Calculated properties

HSE06 (partly with r2SCAN force constants) + T-matrix and Boltzmann transport run on 4H-carborundum [P63mc], interstitial nitrogen atom, 4H polytype, neutral, 1 unpaired electron, 1e20 defects/cm³, averaged over directions (remark: the same calculation in r2SCAN missed its lab check; leaves out scattering by the defect's spin or reorientation; from a small supercell, whose images affect the defect strongly) finished: LTC at 300 K with the defect modelled as massless and altering only the interatomic force constants = 259 W/m-K
LAK on r2SCAN geometries run on amorphous-phase InGaZnO4, Ga atom (bonded to 6 O at 1.92 to 2.14 Å), quenched sample no. 5, free of defects (remark: such values missed their lab check; a learned potential made the glass) finished: nuclear quadrupole coupling constant C_Q of ⁷¹Ga = -8.8 MHz
PBEsol ΔSCF on r2SCAN+rVV10 geometries run on bare RuAl(110), surface Ru atom (bonded to 6 Al and 4 Ru, and to Cl and In of the adsorbate; 0.1 Å above the adsorbate-free surface's top heavy atom) beside reacted InCl3 (split into ClIn (on Ru) and 2 × Cl (on Al and Ru)), coverage 1.00 per nm² (remark: its lab check passed, but had no case like this; other products may be lower) finished: XPS chemical shift of Ru 3d5/2 from the substrate component = 0.14 eV
rev-vdW-DF2 with HSE06 band edges run on h-boron nitride [P63/mmc], interstitial fluorine atom, using elemental reference phases for the atomic chemical potentials (remark: a lower state may be missing; not checked against measurements) finished: formation energy for E_F in the middle of the band gap = -1.62 eV, favoured charge state with the Fermi energy at the middle of the band gap = -1 e
ωB97X-D3(BJ) run on gaseous Ta(NEt)H3⁻, doublet, anion of: (ethylimido)trihydridotantalum finished: largest H–Ta–N bond angle = 114 °
DFT (LDA) run on rutile TiO2 with 1 Mg_Ti and 1 V_O per 8-f.u. cell, lowest-energy configuration found, (110) film epitaxially strained to MoO2, space group P1, ideal rutile axes with a ≤ b, single domain at 0 K and constant strain (remark: the same calculation in r2SCAN+rVV10 missed its lab check; for one orientation of the dopants; the cell is polar, so this may be a frozen ferroelectric's response; undoped rutile TiO2 comes out much too soft) finished: mean static dielectric constant ε_0 = 46.2, static k value in the film thickness direction = 39.9, static κ along the a axis = 39.5, ε_b(0) = 40.3, ε_c(0) = 58.8
transition-state theory on ωB97M-V//r2SCAN+rVV10 run on amorphous TiO2 with 4.1 OH per nm², H2O adsorbed on a full inhibitor layer of (dimethylamino)trimethylsilane (bound by SiMe3(NMe2) + H* → SiC3H9* + C2H7N; 3.4 per nm²), 1.46 nm² cell (remark: r2SCAN+rVV10 missed its lab check on layers' densities and losses; one patch of a glass that a learned potential made) finished: activation energy of non-dissociative desorption at 250 °C (Arrhenius) = 0.32 eV, 150 °C rate constant for desorption as the intact molecule, as log10(k/s⁻¹) = 11.3, 250 °C rate constant for desorption as the intact molecule, as log10(k/s⁻¹) = 12.0, 350 °C rate constant for desorption as the intact molecule, as log10(k/s⁻¹) = 12.5, 450 °C rate constant for desorption as the intact molecule, as log10(k/s⁻¹) = 12.8
DFT-HSE06 run on P21/c Hf0.5Zr0.5O2 with 3.12% of the cations replaced by Ga and 3.12% by Ta, unstressed, disorder represented by a single Hf15Zr15GaTaO64 quasirandom cell (remark: not checked against measurements) finished: short lattice constant of the pseudocubic cell = 5.126 Å, b_pc (a_pc ≤ b_pc ≤ c_pc) = 5.164 Å, length of the longest pseudocubic cell edge = 5.313 Å
ωB97X-D3(BJ) run on gaseous Ru(CO)3(NMe3)⁺, doublet, cation of: tricarbonyl(trimethylamine)ruthenium finished: Hirshfeld charge of the ruthenium atom = 0.35 e, lowest net charge of one carbonyl ligand from Hirshfeld population analysis = 0.06 e, highest net charge on an individual carbonyl ligand from Hirshfeld population analysis = 0.11 e, Hirshfeld charge on the trimethylamine ligand = 0.36 e, unpaired spin population on ruthenium from Hirshfeld analysis = 0.97, min. Hirshfeld spin on one CO ligand = 0.00
RPBE//r2SCAN+rVV10 run on otherwise H-terminated Si(001)-(2×1), reaction SiH2CH3* + H* → SiH2* + CH4(g) (elimination from an adsorbed fragment; the group's CH3 leaves with the other site's H) at neighbouring atoms of two dimers in one row (Si-SiH2CH3 and Si-H), 2.36 nm² supercell (remark: not checked against measurements; the path's product lies well above the lowest) finished: energy of reaction to the separated products = 2.17 eV, surface reaction energy excluding product desorption = 2.24 eV, product desorption energy = -0.07 eV
DFT-r2SCAN run on ordered Hf0.5Zr0.5O2 [Pc], chromium replacing hafnium, ordered phase of the alloy, minimum-energy defect configuration at each q (remark: the supercell may bias an open shell's anisotropy; not checked against measurements) finished: minimum principal component of the elastic dipole tensor for q = 0 (positive = expansive) = -7.6 eV, intermediate eigenvalue of the elastic dipole tensor in charge state 0 (positive for lattice expansion) = -6.1 eV, P_1 in the 0 charge state (elastic dipole principal values ordered P_1 ≥ P_2 ≥ P_3, positive for dilatation of the crystal) = 2.6 eV
DFT-r2SCAN run on non-crystalline In-Zn oxide of metal composition In:Zn = 1:1, O atom (bonded to 4 In; 2.59 Å from the defect) at an O vacancy (charge +2; the missing O was bonded to 4 In; nearest metals In at 2.3 Å, In at 2.3 Å, In at 2.3 Å, In at 2.5 Å and In at 3.3 Å) (remark: not checked against measurements; a learned potential made the glass; the structure isn't a minimum in HSE06; includes a lasting rearrangement of the glass; without the cell's charged background, about 0.2 eV higher per unit of positive charge; with the core hole its sign may differ) finished: O 1s binding energy shift without final-state effects, relative to the O average in the defect-free film = 0.10 eV, O 1s binding energy shift in the initial-state approximation, relative to the same atom without the defect = 0.35 eV
PBEsol on HSE06 geometries run on α-aluminum(III) oxide, interstitial tungsten atom, charge +1, spin 1/2, about Ci symmetry, nucleus: Al with 6 O at 1.83 to 1.98 Å, 3.68 Å from the atom with the most spin, mean of 2 alike (remark: the isotropic part lacks core polarization) finished: isotropic ²⁷Al HFCC = 12.7 MHz, ²⁷Al dipolar hyperfine coupling b (A_∥ = a_iso + 2b) = 0.90 MHz
optB88-vdW//rev-vdW-DF2 run on HCOOH(a) → COOH(a) + H(a) on the Ru(10-11) facet (remark: not checked against measurements) finished: reaction energy with each species adsorbed separately = -0.70 eV
PBEsol on HSE06 geometries run on hexagonal lanthanum sesquioxide, aluminum replacing lanthanum, charge +1, spin 1/2, about Cs symmetry, nucleus: La with 7 O at 2.35 to 2.74 Å, 2.74 Å from the atom with the most spin, mean of 2 alike (remark: the isotropic part lacks core polarization) finished: A_iso(¹³⁹La) = -13.0 MHz, lanthanum-139 axial hyperfine parameter b (with A∥ = a + 2b) = -0.83 MHz
harmonic transition-state theory on RPBE//rev-vdW-DF2 run on CH2NH* → CH2N* + H* on Si-terminated TiSi(210) (b < c < a) finished: log10 k_fwd (s⁻¹) at 200 °C = 5.9, log10 k_fwd (s⁻¹) at 300 °C = 7.2, log10 k_fwd (s⁻¹) at 400 °C = 8.2, log₁₀(k_−1/s⁻¹), reverse step, per site with θ = 1 for each reacting adsorbate, T = 300 °C = 3.6, log10 γ at 300 °C, γ = reaction probability per gas-surface collision = -4.4
RPBE on rescaled rev-vdW-DF2 geometries run on single F dopant replacing a host atom 4.4 Å under the Mo(110) surface, F moves off-site on relaxation (remark: the same calculation in rev-vdW-DF2 missed its lab check on pure metals) finished: E_f(F_Mo) vs. HF(g) − 0.5 H2(g) and solid Mo = 4.04 eV
PBE0-D3(BJ) on r2SCAN+rVV10 geometries run on Si22C22O33H66 supercell representing low-k OSG (SiCOH) with one terminal methyl per Si, reaction Si-CH3 + HCl → Si-Cl + CH4 of one molecule with one Si-CH3 bond, attack at the Si of one SiO3C1 unit, 1.84 Å bond taken as typical, leaving C attached to 3 H and 1 Si at 110°, 111° and 112° to this bond (remark: the same calculation in r2SCAN+rVV10 missed its lab check on reaction energies; the glass is a bond-switching model) finished: ΔE_r (free gas + empty glass → reacted glass + free gaseous byproduct, < 0 if favorable) = -1.08 eV
r2SCAN ΔSCF on r2SCAN+rVV10 geometries run on hydroxylated m-HfO2(-111) with terminal and bridging OH coverages of 2.3 and 2.3 nm⁻², C atom (in C2F3O2; bonded to 2 O and C) of the adsorbed product of the step OH* + CF3COOH → O2CCF3* + H2O, surface coverage 0.76 nm⁻² (remark: not checked against measurements; the product may have lower forms; less sure, as electrons probably drifted into a level that the hole pulls down) finished: C 1s binding energy shift relative to C bonded to 2 O and C in gas-phase CF3COOH = -2.17 eV, final-state contribution to the C 1s core-level shift relative to C bonded to 2 O and C in gas-phase CF3COOH = -2.03 eV
ωB97X-D3(BJ) run on gaseous Co(CO)(NO)(PH3)⁻, doublet, anion of: carbonyl(nitrosyl)(phosphine)cobalt finished: r(Co-C) = 1.748 Å, r(Co-N) = 1.716 Å, r(Co-P) = 2.116 Å, angle between the Co–C and Co–N bonds = 138 °, angle between the Co–C and Co–P bonds = 98 °, angle between the Co–N and Co–P bonds = 123 °
LAK on r2SCAN geometries run on non-crystalline Ga-Zn oxide of metal composition Ga:Zn = 5:1, Ga atom (bonded to 4 O; 3.04 Å from the defect) at an O vacancy holding one H (charge +1; as H on metal; the missing O was bonded to 3 Ga; nearest metals Ga at 1.7 Å, Ga at 1.8 Å, Ga at 2.2 Å, Ga at 3.5 Å and Ga at 3.5 Å) (remark: such values missed their lab check; a learned potential made the glass) finished: nuclear quadrupole coupling constant C_Q of ⁷¹Ga = 19.9 MHz
r2SCAN on HSE06 geometries run on sinoite (disilicon dinitride oxide), iron replacing silicon, charge +1, spin 3/2, about C1 symmetry, nucleus: O with 1 Si at 1.64 Å and 1 Fe at 1.74 Å, 1.74 Å from the atom with the most spin (remark: the ground state is unsure; in a test radical the isotropic part was over 25% off the all-electron value) finished: ¹⁷O Fermi contact term = -17.5 MHz, uniaxial hyperfine constant b of the oxygen-17 nucleus (A∥ = a + 2b) = -6.18 MHz
r2SCAN+rVV10 run on yttrium-doped Hf0.5Zr0.5O2, monoclinic P21/c polymorph, 12.5% cation-site substitution, 3.12% of O sites vacant as compensation, epitaxially strained to the (001) plane of the polar phase at -2% biaxial strain, in its own lowest-energy orientation, single Hf14Zr14Y4O62 SQS finished: average Bader charge of Y = 2.23 e, average Bader charge of Hf = 2.70 e, average Bader charge of Zr = 2.67 e, average Bader charge of O = -1.36 e
transition-state theory on ωB97M-V//PBE0-D3(BJ) run on gas-phase reaction BiH2(nPr) → BiH + C3H8 (remark: not checked against measurements; the products need a change of spin) finished: common logarithm of the unimolecular rate coefficient in the high-pressure limit (s⁻¹), 200 °C = -3.1, common logarithm of the unimolecular rate coefficient in the high-pressure limit (s⁻¹), 300 °C = -0.2, common logarithm of the unimolecular rate coefficient in the high-pressure limit (s⁻¹), 400 °C = 1.9
optB88-vdW//rev-vdW-DF2 run on an adlayer of MoCp on Mo/Si-terminated tetragonal MoSi2(110), 1.61 nm² cell (remark: not checked against measurements; lies above a mixture of thinner and denser layers in rev-vdW-DF2) finished: integral formation energy per adsorbate at 1.2 nm⁻², Mo(s)/CH4(g)/H2(g) references = 4.71 eV, integral formation energy per adsorbate at 3.1 nm⁻², Mo(s)/CH4(g)/H2(g) references = 4.89 eV
r2SCAN+rVV10 run on F on Se's site in free-standing monolayer 1T-PtSe2 (remark: a lower bound, as the guest's own compounds aren't counted; not checked against measurements) finished: formation energy of the neutral defect under Pt-rich conditions, with μ_F referenced to F2 gas = -1.34 eV, formation energy of the neutral defect under Se-rich conditions, with μ_F referenced to F2 gas = -0.81 eV
DFT-r2SCAN run on non-crystalline In–Ga–Zn oxide with [In]:[Ga]:[Zn] = 2:1:3, O atom (bonded to 3 In and 1 Zn; to 4 In without the defect; 3.65 Å from the defect) at interstitial H (charge -1; as a hydroxyl; nearest metals In at 2.5 Å, Zn at 2.7 Å, In at 2.8 Å, In at 2.8 Å and In at 3.1 Å) (remark: not checked against measurements; a learned potential made the glass; it may ionize in a larger cell; metals trap two of the electrons, and in HSE06 such forms are almost never as stable as charge +1; includes a lasting rearrangement of the glass; without the cell's charged background, about 0.2 eV higher per unit of positive charge; with the core hole its sign may differ) finished: O 1s binding energy shift without final-state effects, relative to the O average in the defect-free film = -0.43 eV, O 1s binding energy shift in the initial-state approximation, relative to the same atom without the defect = -0.50 eV
r2SCAN+rVV10 run on TiCl4 on unpassivated, bare Pd(111), coverage 0.95 × 10¹⁴ cm⁻², molecular state (remark: this method missed its lab check) finished: ΔE_ads (negative means binding) = -2.22 eV
RPBE//rev-vdW-DF2 run on surface reaction CCHCHCCHC(C)O_ads → CCHCHCCHCO_ads + C_ads over Rh(211) (remark: not checked against measurements) finished: reaction energy with each species adsorbed separately = -0.58 eV
r2SCAN+rVV10 run on free-standing ZrO2 slab (parent phase: polar orthorhombic Pca21, orientation: (100), cation layers: 5), bulk P ∥ c, clean slab (remark: this method missed its lab check; it may have no barrier to the lower form; only metastable) finished: interlayer relaxation between cation layers 1 and 2 relative to the bulk (numbered from the surface, averaged over both faces) = 1.3 %, interlayer relaxation between cation layers 2 and 3 relative to the bulk (numbered from the surface, averaged over both faces) = 1.1 %
rev-vdW-DF2 on r2SCAN+rVV10 geometries run on single Rh atom on freestanding 1H-MoS2 monolayer with two adjacent S column vacancies (four S atoms missing) (remark: the same calculation in r2SCAN+rVV10 missed its lab check) finished: −ΔE_ads at the most stable site, relative to the free atom = 5.17 eV, penetration transition-state energy vs. free atom = -3.70 eV, ΔE at the most stable site, relative to an adatom on the defect-free sheet = -1.88 eV, saddle-point energy for permeation through the sheet, relative to an adatom on the pristine sheet = -0.41 eV
r2SCAN+rVV10//rev-vdW-DF2 run on Mo/N-terminated β-Mo2N(001) with adsorbed HCHO (remark: the same calculation in rev-vdW-DF2 missed its lab check) finished: binding energy to the surface (negative if bound) = -2.54 eV, ΔE_f (vs. CH4(g), H2O(g), H2(g)) = 0.07 eV